Computed values

crystal	theory	remark	C-C distance in the transition state (breaking bond) [Å]	magnitude of the transition state's imaginary frequency (rigid slab) [cm-1]	net Bader charge on the adsorbate in the transition state [e]	zero-point correction to the forward barrier [eV]
reaction C2* → 2 C* on Mo/Si-terminated tetragonal MoSi2(110)	rev-vdW-DF2	a much lower path may exist	1.86	300	-3.19	-0.07
CHCHCHCCH* dissociation into CHCCH* and C2H2* on the Co/Si-terminated CoSi2(110) surface	rev-vdW-DF2	-	2.19	402	-3.40	-0.11
dissociation step *CCCHCHCHCO → *CHCHCHCC + *CO on the (100) facet of Ir	rev-vdW-DF2	-	1.72	328	-0.73	-0.04
reaction C2H6* → 2 CH3* on Sc/Si-terminated ScSi(010) (axes c < a < b)	rev-vdW-DF2	-	2.12	546	-0.60	-0.18